{"compound": "LaCuAl", "space_group": "Imm2", "method": "PBEsol", "room-temperature resistivity [uOhm cm]": 62.4}
{"compound": "TiIrGe", "space_group": "F-43m", "method": "PBEsol", "remark": "doubtful", "room-temperature resistivity [uOhm cm]": 102.0}
{"compound": "Mo3V", "space_group": "Cmcm", "method": "PBEsol", "room-temperature resistivity [uOhm cm]": 5.3}
{"compound": "Zr2NbAu", "space_group": "P4/mmm", "method": "r²SCAN", "room-temperature resistivity [uOhm cm]": 32.3}
{"compound": "Sr2Al3", "space_group": "Fdd2", "method": "PBEsol", "room-temperature resistivity [uOhm cm]": 113.9}
{"compound": "Ti2HfNbC4", "space_group": "P4mm", "system": "cell parameters taken from Ti2TaNbC4", "method": "r²SCAN", "room-temperature resistivity [uOhm cm]": 17.9}
{"compound": "InTi2Mo", "space_group": "P4/mmm", "method": "PBEsol", "room-temperature resistivity [uOhm cm]": 34.1}
{"compound": "TaNbSi3C5", "space_group": "P3m1", "method": "PBEsol", "room-temperature resistivity [uOhm cm]": 140.3}
{"compound": "BaNiZn", "space_group": "P63/mmc", "method": "PBEsol", "room-temperature resistivity [uOhm cm]": 22.2}
{"compound": "LuAu4In", "space_group": "Cmmm", "method": "PBEsol", "room-temperature resistivity [uOhm cm]": 15.3}
{"compound": "TaW3Mo2", "space_group": "Cmm2", "method": "PBEsol", "room-temperature resistivity [uOhm cm]": 6.0}
{"compound": "V3Re", "space_group": "Fm-3m", "method": "r²SCAN", "room-temperature resistivity [uOhm cm]": 9.7}
{"compound": "NiAgIn", "space_group": "F-43m", "method": "PBEsol", "room-temperature resistivity [uOhm cm]": 5.6}
{"compound": "V3SnC2", "space_group": "P63/mmc", "system": "cell parameters taken from V3AlC2", "method": "PBEsol", "room-temperature resistivity [uOhm cm]": 31.0}
{"compound": "TaNbGe2Si2", "space_group": "Amm2", "method": "PBEsol", "room-temperature resistivity [uOhm cm]": 10.7}
{"compound": "W2GeSi3", "space_group": "Amm2", "method": "r²SCAN", "room-temperature resistivity [uOhm cm]": 12.5}